{"formula": "CoSi2(111) (bare, Si-Co-Si termination)", "case": "surface Si atom (bonded to 3 Co and 3 Si, and to Cl of the adsorbate; level with the adsorbate-free surface's top heavy atom; one of 2 alike) beside intact adsorbed AlCl3, coverage = 0.91/nm2", "xc": "PBEsol ΔSCF on r2SCAN+rVV10 geometries", "remark": "its lab check passed, but had no case like this", "Si 2p3/2 BE (vs. EF, one-point calibration to experiment) [eV]": 99.72, "XPS chemical shift of Si 2p3/2 from the substrate component [eV]": 0.15}
{"formula": "gaseous PO2Cl", "case": "name: chlorodioxophosphorus", "xc": "binary-encounter-Bethe (BEB) theory on Hartree-Fock orbitals with an ωB97M-V threshold", "remark": "not checked against measurements", "electron-impact total ionization cross section (TICS) at 15 eV [Å²]": 0.214, "electron-impact total ionization cross section (TICS) at 20 eV [Å²]": 1.54, "electron-impact total ionization cross section (TICS) at 30 eV [Å²]": 4.03, "electron-impact total ionization cross section (TICS) at 50 eV [Å²]": 6.44, "electron-impact total ionization cross section (TICS) at 70 eV [Å²]": 7.24, "electron-impact total ionization cross section (TICS) at 100 eV [Å²]": 7.38}
{"formula": "silicon (100) surface (2×1) whose dimers each carry one hydrogen atom and one OH group, with all the groups on the same side of the row", "case": "surface Si atom (bonded to H and 2 Si, and to C of the adsorbate; 1.4 Å below the adsorbate-free surface's top heavy atom) beside reacted butanal (inserted into a surface Si-Si bond), coverage = 0.85/nm2", "xc": "r2SCAN ΔSCF on r2SCAN+rVV10 geometries", "remark": "other products may be lower", "BE(Si 2p3/2) relative to E_vac of the surface prior to adsorption (single-line experimental calibration) [eV]": 103.92, "XPS chemical shift of Si 2p3/2 from the substrate component [eV]": 0.35, "Si 2p3/2 core-level shift excluding final-state screening, relative to the same line of the substrate [eV]": -0.12, "Si 2p3/2 final-state shift vs. the substrate line [eV]": 0.47}
{"formula": "H-transfer step from adsorbed CH3C(CH2)CH3 to the Ru(10-11) surface, CH3C(CH2)CH3* → CH3C(CH)CH3* + H*", "xc": "rev-vdW-DF2", "breaking C-H bond distance at the TS [angstrom]": 1.59, "modulus of the imaginary harmonic frequency of the transition structure on a rigid slab [cm⁻¹]": 895, "net atomic Bader charges summed over the adsorbate in the transition state [e]": -0.38, "ZPE correction to the forward barrier [eV]": -0.14}
{"formula": "AgO (silver(I,III) oxide)", "sg": "P42/mmc", "case": "crystal structure from r2SCAN", "xc": "PBEsol", "ρλ along the a axis at constant λ [×10⁻¹⁶ Ω m²]": 21.4, "ρ₀λ product along c (constant mean free path approximation) [×10⁻¹⁶ Ω m²]": 12.4, "ρ0λ from the directionally averaged conductivity in the constant-mean-free-path approximation [×10⁻¹⁶ Ω m²]": 17.2}
{"formula": "an As dangling bond (backed by one Al, one Ga and one In) near the interface of Al2O3 on As-terminated In0.5Ga0.5As(001)", "case": "1.0 Å into the In0.5Ga0.5As from interface 2, the lower As-terminated (001) face of In0.5Ga0.5As against Al2O3, total charge 0, reaction: As-H + H′2 → As-H′ + HH′", "xc": "RPBE", "remark": "one path at one site in one model; an end point may not be fully relaxed; not checked against measurements", "reactant-state energy measured from the neutral passivated site and a gas-phase H2 molecule at infinite separation [eV]": 0.63, "final-state energy EFS measured from the neutral passivated site and gas-phase H2 at infinite separation [eV]": 0.63}
{"formula": "β-silicon carbide", "case": "point defect Be_C, charge state +4, off-site Be (interstitial–vacancy-like), free-carrier scattering neglected, defect concentration 1×10²⁰ cm⁻³", "xc": "HSE06 (partly with r2SCAN force constants) + T-matrix and Boltzmann transport", "remark": "the same calculation in r2SCAN missed its lab check on dopants that give free carriers; the defect's scattering is probably a little low; may not be converged in the phonon mesh; from a small supercell, whose images affect the defect strongly", "lattice thermal conductivity κL at 200 K [W/m·K]": 347, "lattice thermal conductivity κL at 400 K [W/m·K]": 180, "lattice thermal conductivity κL at 600 K [W/m·K]": 128}
{"formula": "T-phase (P4mm) KNbO3 (001) layer between two grounded Pt (001) contacts", "case": "17 cation planes thick, ending in KO, fcc Pt strained to fit the film, abrupt single-domain model, planes counted from the interface that the polarization points away from", "xc": "r2SCAN+rVV10", "remark": "not checked against measurements", "polar cation–anion offset (out of plane, cation plane no. 1) [angstrom]": 0.34, "polar cation–anion offset (out of plane, cation plane no. 2) [angstrom]": 0.06, "polar cation–anion offset (out of plane, cation plane no. 3) [angstrom]": 0.09, "polar cation–anion offset (out of plane, cation plane no. 4) [angstrom]": 0.11, "polar cation–anion offset (out of plane, cation plane no. 5) [angstrom]": 0.07, "polar cation–anion offset (out of plane, cation plane no. 6) [angstrom]": 0.11}
{"formula": "zinc-blende AlAs", "sg": "F-43m", "case": "Sb on Al's site, neutral", "xc": "HSE06", "remark": "from a small supercell, whose images affect the defect strongly", "shortest Sb–As distance around Sb (×4) [angstrom]": 2.73}
{"formula": "H-terminated Si(001)-(2×1) slab with both in-plane lattice constants changed by −1.5%", "case": "neutral Sn atom on Si's site, periodic cell with a 2.29 nm² cross section", "xc": "r2SCAN+rVV10", "remark": "its k-points omit Γ, so the gap may be too wide", "highest occupied level of the slab (with Sn in the fourth atomic layer (between the dimer rows), relative to vacuum) [eV]": -4.98, "lowest unoccupied level of the slab (with Sn in the fourth atomic layer (between the dimer rows), relative to vacuum) [eV]": -3.70, "highest occupied level of the slab (with Sn in the fourth atomic layer (under a dimer row), relative to vacuum) [eV]": -5.00, "lowest unoccupied level of the slab (with Sn in the fourth atomic layer (under a dimer row), relative to vacuum) [eV]": -3.72}
{"formula": "Ni3Si (trinickel silicide)", "sg": "Pm-3m", "xc": "r²SCAN", "unit-cell edge length a [angstrom]": 3.4641, "measured": "a = 3.507 Å (Cu3Au type)"}
{"formula": "extrinsic stacking fault on (1 1 1) with displacement vector 1/6[1 1 -2] on each of two planes in fcc Au", "xc": "r²SCAN", "interface excess volume per area [angstrom]": 0.05, "minimum Au-Au internuclear distance [angstrom]": 2.92}
{"formula": "m-phase HfO2(001) contacted on both sides by TaN(001)", "case": "N atom (bonded to 4 Ta at 2.06 to 2.20 Å; in the electrode's outer plane) in a stack", "xc": "r2SCAN ΔSCF", "remark": "atoms' shifts narrowly missed their lab check; one small model of the interface; the stack has a lower, rebuilt form", "N 1s BE (vs. EF, calibrated to one measured line) [eV]": 397.11, "shift in N 1s binding energy from its average over the electrode's interior nitrogen atoms [eV]": -0.59}
{"formula": "amorphous-phase InGaZnO4", "case": "Zn atom (bonded to 4 O at 1.92 to 2.07 Å), defect-free, melt-quenched sample 3", "xc": "LAK on r2SCAN geometries", "remark": "such values missed their lab check; a learned potential made the glass", "nuclear quadrupole coupling constant C_Q of ⁶⁷Zn [MHz]": -14.6}
{"formula": "clean Cu(111) surface", "case": "surface Cu atom (bonded to 9 Cu, and to Ga of the adsorbate; level with the adsorbate-free surface's top heavy atom; one of 3 alike) beside intact adsorbed GaCl, coverage = 1.14/nm2", "xc": "r2SCAN+rVV10", "shortest Cu–Cu bond length [angstrom]": 2.48, "d_max(Cu–Cu) [angstrom]": 2.57, "distance from surface Cu to the bonded Ga atom of the adsorbate [angstrom]": 2.39}
{"formula": "thermal ALD of Mo on Mo(110) from Mo((CH3)3CN)2Cl2, then HI, then H2", "case": "doses: 10 Pa for 2 s then 100 Pa for 10 s then 100 Pa for 10 s, with 5 s purges", "xc": "a mean-field microkinetic model on rev-vdW-DF2 (worse than guessing on published processes)", "remark": "this model missed its lab check; the model has no sink for the precursor's carbon, so any that stays limits growth; no growth of Mo, with solid MoC favoured; that may be false, as this functional puts deposition too far uphill; not yet steady", "net growth per cycle (GPC) of Mo at 300 °C [atoms/nm²]": 0.0056, "net growth per cycle (GPC) of Mo at 400 °C [atoms/nm²]": 0.027}